Computed values

Q: What does r2SCAN+D3(BJ) give for tetragonal Sb2S (space group P4/nmm)?
A: The calculated VBM–CBM gap is 0.00 eV.

Task: estimate the HSE06 result for orthorhombic KLi2Bi (space group Pmmn).
Answer: average volume per atom 29.0 A^3/atom

Task: estimate the DD-r2SCANH result for orthorhombic HgZnSTe (space group I212121) (-0.75% uniaxial strain along [001]).
Answer: calculated lowest direct bandgap 1.276 eV

Q: What does r²SCAN give for trigonal ScGeIO6 (space group P312) (on the lattice of ScPbIO6)?
A: The calculated lowest direct bandgap is 2.363 eV.